First-principles data

* Sc5SiTe5 (space group C2/m): r²SCAN calculated electronic band gap 0.00 eV
* ordered CaTe0.5Se0.5 (space group R3m): r²SCAN+rVV10 mean atomic volume 39.0 Å³/atom